Compound  Symmetry  Functional  Result
Sr5YZn6  Cmmm  DFT-r2SCAN  Y–Zn nearest-neighbor distance 3.11 Å; Sr–Zn nearest-neighbor distance 3.21 Å
RbLuO2  P63/mmc  DFT-r2SCAN  Lu–O nearest-neighbor distance 2.26 Å; Rb–O nearest-neighbor distance 2.88 Å
Zn2Ge3O8  C2/m  DFT-r2SCAN  average Bader volume of Zn 9.9 Å³; average Bader volume of Ge 6.1 Å³; average Bader volume of O 12.1 Å³
YBiTe  P4/nmm  DFT-HSE06  calculated band gap including spin-orbit coupling 0.00 eV
Cs3Pb2Cl7  I4/mmm  r2SCAN+rVV10  number of electrons in occupied 5p states per Cs atom 6.0; cesium 5p band centre (filled states only, valence band top at zero) -7.89 eV; number of electrons in occupied 6s states per Pb atom 1.9; lead 6s band centre (filled states only, valence band top at zero) -6.57 eV; number of electrons in occupied 6p states per Pb atom 1.3; number of electrons in occupied 3p states per Cl atom 5.6
TmN  Fm-3m  DFT-r2SCAN  electron effective mass m* 0.20 m_0
Ac4O2S3F2  P-3m1  r2SCAN shifted to the HSE06 gap  RI at 589 nm (polarization ⊥ c) 2.17; refractive index along the c axis at 589 nm 2.20
Rh2Te2BrCl  Cm  r2SCAN+rVV10 shifted to the HSE06 gap  calculated energy difference ΔE (absorption onset minus band gap) 0.21 eV; E_onset (direct absorption, α = 10/μm) 2.10 eV; direct contribution to the absorption coefficient at 589 nm 10 per μm; ideal solar cell efficiency for a 0.5 μm thick absorber with direct absorption only 26.4 %